First-principles data

Li₇BiS₂ [P4₁2₁2], (102) slab | r2SCAN+rVV10 | surface energy 0.63 J/m2
ZnSnP₂ [R-3m], (0001) slab | r2SCAN+rVV10 | surface energy 0.23 J/m2
In3AlAs4 [P-43m], (100) surface | r2SCAN+rVV10 | surface energy 0.92 J/m2
GaAl₃O₆ [P2₁], (12-1) slab | DFT (r2SCAN) | surface energy 1.73 J/m2
A-type Dy₂O₃, (0001) slab | DFT (r2SCAN) | surface energy 0.99 J/m2
Er₃CoI₃ [P2₁/m], (20-1) slab, spin polarisation off | r2SCAN+rVV10 | surface energy 0.28 J/m2
Al₁₉VTe₁₀S₂₀ [P1], (15-1) slab | r2SCAN+rVV10 | surface energy 0.78 J/m2
EuAg3MgIr3(SO4)8 [C2/m], (11-1) surface | DFT (r2SCAN) | surface energy 0.55 J/m2